DFT results

orthorhombic SrPtIn$_4$ (Cmcm, no. 63) (temperature: 800) was studied in PET-MAD, where its max(α$_a$, α$_b$, α$_c$) − min(α$_a$, α$_b$, α$_c$) for 300–800 K (MD, universal ML potential) equals 2.5 10⁻⁶/K. Within GGA-PBEsol, B2 ScZn is found to have a bulk modulus B of 84 GPa.